- tetragonal CoPtCu2 in P4mm: EAM (force field) single-crystal elastic constant C44 83.85 GPa, Voigt-Reuss-Hill Poisson ratio ν_VRH 0.348, polycrystalline longitudinal sound velocity 4.085 km/s, S-wave velocity of the polycrystalline material 1.974 km/s, Debye characteristic temperature from elastic data 287.4 K
- tetragonal La2Sc2Ge2N in I4/mmm: PET-OMat-S (machine-learned potential) single-crystal elastic constant C44 31.57 GPa, Voigt-Reuss-Hill Poisson ratio ν_VRH 0.242, polycrystalline longitudinal sound velocity 4.894 km/s, S-wave velocity of the polycrystalline material 2.856 km/s, Debye characteristic temperature from elastic data 334.9 K
- tetragonal LiCuAg2Cl4 in I-42m: GFN1-xTB (tight binding) single-crystal elastic constant C44 9.04 GPa, highest zone-center phonon frequency of the computed cell 347.9 cm-1, excess enthalpy over a mechanical mixture of I-42m LiAg3Cl4 and I-42m LiCu3Cl4 -0.661 meV/atom, Voigt-Reuss-Hill Poisson ratio ν_VRH 0.423, polycrystalline longitudinal sound velocity 3.579 km/s, S-wave velocity of the polycrystalline material 1.304 km/s
- tetragonal BaPdAlSi2 in I-4m2: PET-OMAD-S (machine-learned potential) single-crystal elastic constant C44 50.69 GPa, Voigt-Reuss-Hill Poisson ratio ν_VRH 0.281, polycrystalline longitudinal sound velocity 4.936 km/s, S-wave velocity of the polycrystalline material 2.725 km/s, Debye characteristic temperature from elastic data 335.0 K
- trigonal RuCoCu2Al6 in P3m1: MACE-MPA-0 (machine-learned potential) single-crystal elastic constant C44 71.23 GPa, Voigt-Reuss-Hill Poisson ratio ν_VRH 0.260, polycrystalline longitudinal sound velocity 6.782 km/s, S-wave velocity of the polycrystalline material 3.861 km/s, Debye characteristic temperature from elastic data 521.0 K
- K5CuBi2 in R-3m: PET-OMat-S (machine-learned potential) single-crystal elastic constant C44 2.79 GPa, highest zone-center phonon frequency of the computed cell 197.1 cm-1, Voigt-Reuss-Hill Poisson ratio ν_VRH 0.316
- Ru2RhCo5 in P3m1: PET-OMat-S (machine-learned potential) single-crystal elastic constant C44 99.33 GPa, Voigt-Reuss-Hill Poisson ratio ν_VRH 0.251
- tetragonal Fe15GaAl4 in P4/mmm: PET-OMat-S (machine-learned potential) single-crystal elastic constant C44 115.3 GPa, Voigt-Reuss-Hill Poisson ratio ν_VRH 0.316